- O-site N dopant in low-density a-InGaZnO4 (4.75 g/cc), O site with d(O–Ga) = 1.82 Å and d(O–In) = 2.06, 2.11 Å in the defect-free cell: HSE (remark: a learned potential made the glass; not checked against measurements, and a related check on crystals missed; the RPA puts such levels lower in energy; one site in one model) charge-state transition level (1+/1-) under the CBM 0.67 eV